We ran r2SCAN+rVV10 on the CsCl-type IrAl(110) / one sheet of graphene / CsCl-type IrAl(110) junction (listed from the bottom up, matched at 4:10:4 surface cells, strained by up to 1.4%, each crystal's close-packed rows turned from the last one's by 6° then 6°, taking the sheet's zigzag rows) (remark: an idealized interface) and found that its sum of net atomic Bader charges in the bottom IrAl per unit area is 0.1 e/nm², its net Bader charge per area of the graphene is -0.3 e/nm² and its Bader net charge per unit area, upper IrAl is 0.1 e/nm².